First-principles data

At the PBEsol on HSE06 geometries level, a complex of Sc replacing Zr and an O-site vacancy in baddeleyite (zirconium oxide) (charge +2, spin 1/2, on the O site with 3 Zr at a mean 2.09 Å, about C1 symmetry, nucleus: Zr with 7 O at 2.03 to 2.27 Å, 2.22 Å from the atom with the most spin) (remark: the sign means little, as η is near 1) shows a ⁹¹Zr quadrupole coupling constant CQ of 19.0 MHz.